compound; system; method; enthalpy of mixing from the two-dimensional end members BiIn2SbTe6 and BiSc2SbTe6 of the same structure type [meV atom⁻¹]
BiScInSbTe6; sheet; PET-MAD-S 1.6 (machine-learned potential); 1.849